First-principles data

[HSE06 on r2SCAN geometries] a-InGaZnO4, Zn atom (bonded to 4 O; 3.34 Å from the defect) at an O vacancy holding one H (charge -1; as H on metal; the missing O was bonded to 1 In, 2 Ga and 1 Zn; nearest metals Ga at 2.0 Å, Zn at 2.0 Å, Ga at 2.2 Å, In at 2.4 Å and Zn at 3.3 Å) (remark: such values missed their lab check; a learned potential made the glass; it may ionize in a larger cell; metals trap two of the electrons, and in HSE06 such forms are almost never as stable as charge +1): C_Q(⁶⁷Zn) = -22.4 MHz